[r²SCAN+rVV10] acetylacetone (enol) adsorbed on chlorinated rutile TiO2(110), with 2.6 terminal Cl and 2.6 bridging Cl per nm², coverage 0.87 per nm², intact: d_min(O_ads-Ti_surf) = 1.95 angstrom, shortest hydrogen bond donated by the adsorbate's O-H group, H···Cl distance = 1.93 angstrom, largest change in O-H bond length on adsorption = -0.029 angstrom, largest change in C-O bond length on adsorption = 0.015 angstrom, largest Δd(C-C) on adsorption = -0.012 angstrom
[r²SCAN+rVV10] HCOOH adsorbed on bare TiN(100), coverage 0.86 per nm², intact (remark: the program warned about an electronic state; at best metastable, as a reacted form is lower in r2SCAN+rVV10): d_min(O_ads-Ti_surf) = 2.18 angstrom, shortest hydrogen bond donated by the adsorbate's O-H group, H···N distance = 1.46 angstrom, largest change in O-H bond length on adsorption = 0.136 angstrom, largest change in C-O bond length on adsorption = -0.053 angstrom, largest change in C-H bond length on adsorption = -0.001 angstrom
[r²SCAN+rVV10] EtCOOH adsorbed on bare C54-TiSi2(001), coverage 0.64 per nm², intact (remark: the thin slab distorts; the surface is metastable, as it has a lower form; a bond of the surface opens): d_min(O_ads-Ti_surf) = 2.14 angstrom, d_min(C_ads-Si_surf) = 1.99 angstrom, d_min(O_ads-Si_surf) = 1.82 angstrom, largest change in C-O bond length on adsorption = 0.216 angstrom, largest Δd(C-C) on adsorption = 0.017 angstrom
[r²SCAN+rVV10] OH adsorbed on bare Ti(0001), coverage 0.84 per nm², intact (remark: the slab's magnetism is unchecked; the slab's magnetism is probably much exaggerated; at best metastable, as a reacted form is lower in r2SCAN+rVV10): d_min(O_ads-Ti_surf) = 2.09 angstrom, largest change in O-H bond length on adsorption = -0.010 angstrom